Computed values

## wurtz-stannite Li2CdGeO4
r2SCAN results
remark: signs depend on the cell's orientation
piezoelectric polarisation per unit strain, e15: 0.36 C/m2
piezoelectric polarisation per unit strain, e24: 0.40 C/m2
piezoelectric polarisation per unit strain, e31: 0.57 C/m2
piezoelectric polarisation per unit strain, e32: 0.50 C/m2
piezoelectric polarisation per unit strain, e33: -1.01 C/m2

## strontium nickel fluoride (SrNiF4) (Cmc2_1)
r2SCAN+U and HSE06 results
remark: signs depend on the cell's orientation
piezoelectric polarisation per unit strain, e15: 0.05 C/m2
piezoelectric polarisation per unit strain, e24: 1.22 C/m2
piezoelectric polarisation per unit strain, e31: 0.02 C/m2
piezoelectric polarisation per unit strain, e32: 0.01 C/m2
piezoelectric polarisation per unit strain, e33: -0.34 C/m2

## YAgTeSe (P21)
r2SCAN+rVV10 and r2SCAN results
remark: signs depend on the cell's orientation
piezoelectric polarisation per unit strain, e14: 0.48 C/m2
piezoelectric polarisation per unit strain, e16: -0.04 C/m2
piezoelectric polarisation per unit strain, e21: -0.05 C/m2
piezoelectric polarisation per unit strain, e22: -0.04 C/m2
piezoelectric polarisation per unit strain, e23: 0.23 C/m2
piezoelectric polarisation per unit strain, e25: 0.00 C/m2

## zirconium nickel bismuth antimonide (Zr3Ni4Bi2Sb2) (I-42m)
r2SCAN results
remark: signs depend on the cell's orientation
piezoelectric polarisation per unit strain, e14: -0.09 C/m2
piezoelectric polarisation per unit strain, e36: -0.05 C/m2

## ordered GeTe0.75Se0.25 (R3m)
r2SCAN+rVV10 and r2SCAN results
remark: signs depend on the cell's orientation
piezoelectric polarisation per unit strain, e15: 2.49 C/m2
piezoelectric polarisation per unit strain, e22: 1.01 C/m2
piezoelectric polarisation per unit strain, e31: -0.33 C/m2
piezoelectric polarisation per unit strain, e33: 1.97 C/m2

## CaLaFeMoO6 (Pc)
r2SCAN+U and HSE06 results
remark: signs depend on the cell's orientation
piezoelectric polarisation per unit strain, e31: -0.02 C/m2
piezoelectric polarisation per unit strain, e32: 0.12 C/m2
piezoelectric polarisation per unit strain, e33: -0.13 C/m2
piezoelectric polarisation per unit strain, e35: 0.06 C/m2

## silver zinc gallium selenide (AgZnGaSe3) (Cm)
r2SCAN+rVV10 and r2SCAN results
remark: signs depend on the cell's orientation
piezoelectric polarisation per unit strain, e31: -0.02 C/m2
piezoelectric polarisation per unit strain, e32: 0.02 C/m2
piezoelectric polarisation per unit strain, e33: -0.08 C/m2
piezoelectric polarisation per unit strain, e35: -0.09 C/m2

## silver manganese vanadium oxide (AgMnV2O7) (C2)
r2SCAN+U and HSE06 results
remark: signs depend on the cell's orientation
piezoelectric polarisation per unit strain, e14: -0.21 C/m2
piezoelectric polarisation per unit strain, e16: -0.41 C/m2
piezoelectric polarisation per unit strain, e21: 0.26 C/m2
piezoelectric polarisation per unit strain, e22: 0.70 C/m2
piezoelectric polarisation per unit strain, e23: -0.01 C/m2
piezoelectric polarisation per unit strain, e25: -0.18 C/m2

## SrAg2SnSeS3 (P1)
r2SCAN+rVV10 and r2SCAN results
remark: signs depend on the cell's orientation
piezoelectric polarisation per unit strain, e11: -0.12 C/m2
piezoelectric polarisation per unit strain, e12: -0.14 C/m2
piezoelectric polarisation per unit strain, e13: 0.00 C/m2
piezoelectric polarisation per unit strain, e14: -0.03 C/m2
piezoelectric polarisation per unit strain, e15: 0.02 C/m2
piezoelectric polarisation per unit strain, e16: 0.09 C/m2

## SnI2O6F2 (P2_1)
r2SCAN+rVV10 and r2SCAN results
remark: signs depend on the cell's orientation
piezoelectric polarisation per unit strain, e34: -0.07 C/m2
piezoelectric polarisation per unit strain, e36: 0.04 C/m2

## orthorhombic arsenic anhydride
r2SCAN results
remark: signs depend on the cell's orientation
piezoelectric polarisation per unit strain, e14: 0.12 C/m2
piezoelectric polarisation per unit strain, e25: -0.04 C/m2
piezoelectric polarisation per unit strain, e36: 0.05 C/m2

## bismuth aluminum oxide (BiAlO3) (Pmc2_1)
r2SCAN results
remark: signs depend on the cell's orientation
piezoelectric polarisation per unit strain, e15: 4.57 C/m2
piezoelectric polarisation per unit strain, e24: 2.03 C/m2
piezoelectric polarisation per unit strain, e31: 0.95 C/m2
piezoelectric polarisation per unit strain, e32: 1.52 C/m2
piezoelectric polarisation per unit strain, e33: 2.59 C/m2

## Ag2ZnSiO4 (I-4)
r2SCAN results
remark: signs depend on the cell's orientation
piezoelectric polarisation per unit strain, e14: 0.40 C/m2
piezoelectric polarisation per unit strain, e15: 0.03 C/m2
piezoelectric polarisation per unit strain, e31: -0.41 C/m2
piezoelectric polarisation per unit strain, e36: 0.13 C/m2

## CaWON2 (P1)
r2SCAN results
remark: signs depend on the cell's orientation
piezoelectric polarisation per unit strain, e11: -1.28 C/m2
piezoelectric polarisation per unit strain, e12: 0.74 C/m2
piezoelectric polarisation per unit strain, e13: 0.25 C/m2
piezoelectric polarisation per unit strain, e14: -0.74 C/m2
piezoelectric polarisation per unit strain, e15: -2.82 C/m2
piezoelectric polarisation per unit strain, e16: -0.99 C/m2

## LiGa(SeO3)2 (I-42d)
r2SCAN results
remark: signs depend on the cell's orientation
piezoelectric polarisation per unit strain, e14: -0.21 C/m2
piezoelectric polarisation per unit strain, e36: 0.04 C/m2

## AgZn2AlS4 (I-42m)
r2SCAN results
remark: signs depend on the cell's orientation
piezoelectric polarisation per unit strain, e14: -0.20 C/m2
piezoelectric polarisation per unit strain, e36: -0.11 C/m2